DFT results

We ran r2SCAN meta-GGA on a Mn interstitial defect in tetragonal Nb$_4$N$_3$ in I4/mmm, tetragonal and found that its Bader charge on Mn is -0.97 e, its atomic magnetic moment of manganese is 0 μB, its trace of the relaxation volume tensor is 12.2 Å³ and its shortest Mn-Nb interatomic distance is 2.21 angstrom.
When the surface reaction Ni(CO)$_2$(a) → Ni(CO)(a) + CO(a) on Si-terminated NiSi$_2$(111) with Ni preadsorbed at 15.6 atoms nm⁻² (slab area 1.15 × 10⁻¹⁴ cm² per cell) is calculated with harmonic transition-state theory on RPBE//rev-vdW-DF2, the log10(k$_1$/s⁻¹), forward step, T = 200 °C is 5.6, the log10(k$_1$/s⁻¹), forward step, T = 300 °C is 6.8, the log10(k$_1$/s⁻¹), forward step, T = 400 °C is 7.6 and the base-10 logarithm of the per-site reverse rate constant in s⁻¹ at 300 °C and unit coverages is 6.8.
When an O atom (bonded to 2 In and 2 Zn; 3.96 Å from the defect) at an O vacancy with two H 4.1 and 4.2 Å away (charge 0; as two H on metals; the missing O was bonded to 4 In; the metals nearest to the vacant site are In at 2.3 Å, In at 2.6 Å, In at 2.6 Å, In at 2.8 Å and Zn at 3.0 Å) in amorphous In-Zn mixed oxide with a molar In-to-Zn ratio of 1:2 is calculated with r2SCAN meta-GGA (remark: such values missed their lab check; a learned potential made the glass), the C_Q(¹⁷O) is -2.47 MHz and the η$_Q$ is 0.81.
When the dissociation of adsorbed MoO$_2$Br$_2$ into adsorbed MoOBr$_2$ and O on O-precovered Mo(321) (10.8 O atoms per nm²) (slab area 1.11 × 10⁻¹⁴ cm² per cell) is calculated with harmonic transition-state theory on optB88-vdW//rev-vdW-DF2 (remark: the same calculation in rev-vdW-DF2 missed its lab check on clean surfaces' barriers; the layer rearranges into a higher form than its reference, and a lower one may exist; the barrier may be too high, as the path starts above the reactants' lowest state; the saddle has no imaginary mode on a rigid slab; the surface itself rearranges; may be too fast, as any rise to the separated fragments isn't counted), the log10(k$_1$/s⁻¹), forward step, T = 200 °C is 0.3, the log10(k$_1$/s⁻¹), forward step, T = 300 °C is 2.4 and the log10(k$_1$/s⁻¹), forward step, T = 400 °C is 3.9.
We ran DD-r²SCAN on Ca on Ga's site next to P on N's site in wurtzite GaN in P63mc (net spin 0 μB at charge +1 and 1 μB at charge 0, in a metastable form at charge 0) (remark: a lower electronic state was found; such values missed their lab check) and found that its structural relaxation energy of the q = +1 state from the atomic positions of the q = 0 state is 1.62 eV and its structural relaxation energy of the q = 0 state from the atomic positions of the q = +1 state is 2.37 eV.
We ran r²SCAN+rVV10//rev-vdW-DF2 on the reaction Rh(C2H4)2(acac)* → Rh(CH3C(O)CHC(CH2)O)(C2H4)2* + H* on Rh(111) precovered with 5.7 NH per nm² (1.57 nm² cell, acac: acetylacetonate) (remark: the same calculation in rev-vdW-DF2 missed its lab check on clean surfaces' barriers; the barrier may be far too high, as the path may not begin at the reactant's lowest pose; any barrier to entering the layer is left out; the slab's lower magnetic state isn't used) and found that its apparent activation barrier, referenced to the gas-phase reactant is -0.71 eV.
We ran HISS on a H interstitial defect neighboring a Sn dopant on a Si site in α-quartz silica (spin state with total moment 0 μB for defect charge +1 and 1 μB for defect charge 0) (remark: other motions may carry the capture; one vibration describes it poorly; such barriers missed their lab check, and real ones can be far lower) and found that its Marcus barrier for electron capture in charge state +1 is 0.29 eV.
When the reaction Zn(C2H5)2(g) + H* → ZnC2H5* + C2H6(g) (exchange with a surface group; the molecule's C atom bonds to the surface group's H atom, and the rest of the molecule stays on the surface) at a surface N adatom on H-covered InN(0001)-2×2 with N adatoms (1.30 nm² cell) is calculated with rev-vdW-DF2//r²SCAN+rVV10 (remark: not checked against measurements), the pre-reaction adsorption energy, negative when bound is -0.63 eV, the reaction energy ΔE, separated reactants → separated products is -0.90 eV, the energy of the adsorbed products relative to the separated reactants, before desorption is -1.16 eV and the desorption energy of the gaseous product is 0.26 eV.
We ran transition-state theory with Eckart tunneling on ωB97M-V//ωB97X-D3(BJ) on the gas-phase abstraction Rh(MeCp)(chd) + Cl → Rh(cyclo[C(CH2)CHCHCHCH])(chd) + HCl (chd: 1,3-cyclohexadiene) (remark: not checked against measurements; in ωB97M-V at 300 °C it's limited by collisions, so only an upper bound; a lower saddle may exist; overstated, as the saddle lies below the reactants; the pair may be trapped as a complex) and found that its base-10 logarithm of the high-pressure-limit probability of reaction per collision at 100 °C is 0.0, its base-10 logarithm of the high-pressure-limit probability of reaction per collision at 200 °C is 0.0, its base-10 logarithm of the high-pressure-limit probability of reaction per collision at 300 °C is -0.2 and its base-10 logarithm of the high-pressure-limit probability of reaction per collision at 400 °C is -0.5.
We ran LAK on r²SCAN geometries on an O atom (bonded to 1 In and 2 Ga; 2.91 Å from the defect) (the higher in coupling of 2 such) at an O vacancy (charge +2; the missing O was bonded to 1 In and 2 Ga; nearest metals In at 1.9 Å, Ga at 2.0 Å, Ga at 2.6 Å, Ga at 2.7 Å and In at 3.3 Å) in amorphous In-Ga oxide (In:Ga = 1:5) (remark: such values missed their lab check; a learned potential made the glass; includes a lasting rearrangement of the glass) and found that its C_Q(¹⁷O) is 4.93 MHz.
We ran RPBE on Ti_2 cluster on the clean distorted cubic TaN(100) surface (most stable configuration found, no reaction with the surface) (remark: the same calculation in r2SCAN+rVV10 missed its lab check; the intact adatom is only metastable; rests on an intact structure that is metastable against reacting with the surface; a soft, vacancy-free slab, unlike the real crystal) and found that its E$_b$ = [n E$_{adatom}$/slab − E$_{cluster}$/slab − (n − 1) E$_{slab}$]/n is 0.16 eV and its energy cost of splitting off one atom as an isolated adatom is 0.33 eV.
When vacancy-mediated migration of Ti in hexagonal niobium disilicide (NbSi$_2$) in P6$_2$22, hexagonal (Nb-site species + V_Nb pair, chemical-potential range cut off by elemental precipitation or spontaneous vacancies, stability against other compounds not imposed) is calculated with r2SCAN meta-GGA (remark: this method missed its lab check; an upper bound; diffusion in real samples may be far faster), the diffusion activation energy at the equilibrium vacancy concentration under Nb-rich conditions is 8.66 eV and the diffusion activation energy at the equilibrium vacancy concentration under Si-rich conditions is 7.06 eV.
We ran rev-vdW-DF2//r²SCAN+rVV10 on the reaction Ti(NMe2)3* → Ti(NMe2)2* + NMe2* (further dissociation; following Ti(NMe2)4 → Ti(NMe2)3* + NMe2*; the grafted Ti is bonded to three Co of the surface) on clean cobalt (0001) surface (slab model with a 0.84 nm² lateral cell) (remark: not checked against measurements) and found that its activation energy is 1.25 eV and its barrier for the reverse reaction is 0.21 eV.
When TaF$_5$(ads) on bare monoclinic-phase HfO$_2$($\bar{1}$11) (undissociated, 0.76 molecules/nm²) is calculated with rev-vdW-DF2//r²SCAN+rVV10 (remark: not checked against measurements; counts from the monomer, though the vapour can be largely dimers; at best metastable, as a reacted form is lower in r2SCAN+rVV10), the adsorption energy E$_{ads}$ (negative = exothermic) is -3.01 eV.
When a Ge atom (bonded to 2 Si at 2.38 to 2.39 Å and 2 Ge at 2.42 to 2.44 Å; 3.8 Å from the defect's centre; 2.1 Å into the Si0.5Ge0.5 from the interface) at a Ge vacancy (charge 0; 4.9 Å into the Si0.5Ge0.5 from the interface) in a stack of pseudomorphic Si0.5Ge0.5 on Si(001) is calculated with HSE06 ΔSCF (remark: atoms' shifts narrowly missed their lab check; one small model of the interface), the ΔE$_B$(Ge 2p) relative to the same atom in the defect-free system is -0.08 eV.
We ran DD-r²SCAN + one-dimensional multiphonon theory with HSE06 coupling on an In substitutional neighboring a Ga substitutional in germanium (Ge) (spin state with total moment 1 μB for defect charge -1 and 0 μB for defect charge -2) (remark: the pair isn't bound at some charges; such values missed their lab check badly, and real capture can be far faster) and found that its electron capture cross section by direct multiphonon emission at 300 K for the defect in charge state -1 is 1.5e-17 cm².